DFT results

1. BaSeS (Cc), point defect As_S, 1 out of 8: optB88-vdW net spin moment of the cell 1 μB, largest spin moment on one atom 0.479 μB
2. Ag2KAsO4(100) (I-42m), 11.8 Å thick layer: r²SCAN+D4 ionization energy 5.47 eV
3. TiRbCsF6 (P3m1): DFT-PBEsol shear modulus (Hill average) 10.65 GPa, Young's modulus (Hill average) 27.69 GPa, elastic constant C11 46.08 GPa, elastic constant C12 19.95 GPa, elastic constant C13 13.75 GPa
4. Ir2MgSi (Fm-3m): optB88-vdW density of states within about 0.2 eV of the Fermi level 0.463 states/eV per atom, mean Fermi velocity 3.100 10⁵ m/s
5. 1T-SnSe2 (P-3m1), sheet, 1 layer: MS2 electron affinity 5.10 eV; vs measured: SnSe2 (P-3m1): electron affinity 5.18 eV (n-type)
6. thortveitite-type dimanganese diphosphate (C2/m): PBE0 (remark: not the ground state) largest spin moment on one atom 4.232 μB
7. AlV (P-6m2), (11-20) surface, 6.8 Å film: DFT-PBEsol mean distance to the nearest neighbour 2.530 Å, distance between the film's outermost nuclei 5.564 Å, shortest distance between two atoms 2.383 Å
8. ZnCdSe2(11-20) (P3m1), 8.3 Å thick layer: DFT-PBEsol electron affinity 4.08 eV
9. FeLa2O2S2(010) (C2/m), 7.8 Å thick layer: DFT-PBEsol surface energy 0.89 J/m2
10. In2GaSb3 (Cm), Te substituting for Sb (next to 2 Ga and 2 In), 1 in 15: PET-MAD-S 1.6 (machine-learned potential) substitution energy -0.23 eV
11. Ca3Hg2 (P4/mbm), (100) surface, 16.7 Å film: DFT-PBE computed band gap 0.00 eV
12. AuScGe (P63mc): DFT-PBEsol (remark: doubtful) density of states within about 0.2 eV of the Fermi level 0.183 states/eV per atom
13. AlMoTi2 (Fm-3m), neutral point defect Mo_Al, 32-atom supercell, elemental reference states: DFT-PBEsol formation energy 0.58 eV
14. zinc-blende copper monoiodide: SevenNet-l3i5 (machine-learned potential) formation energy -0.25 eV/atom; vs measured: formation enthalpy -68.2 kJ/mol, or -0.353 eV/atom (298 K)
15. Pd2LaSi2 (I4/mmm), with +1.5% equibiaxial strain applied parallel to (001): DFT (LDA) density of states within about 0.4 eV of the Fermi level 0.506 states/eV per atom
16. Zn2CdMg3O6 (P1): HSE06@PBE computed widest gap near the Fermi level 3.159 eV, computed gap between filled and empty levels 3.159 eV